Simulation summary

layered hexagonal (held flat) AlN with Mg on 16.7% of the cation sites and Zr on 16.7% of the cation sites, clamped to the wurtzite phase's (0001) plane at +2% biaxial strain, one quasi-random Al32Mg8Zr8N48 cell
functional: r2SCAN+rVV10
average effective coordination number of N: 3.9
mean bond distance of N to its bonded neighbours: 1.943 Å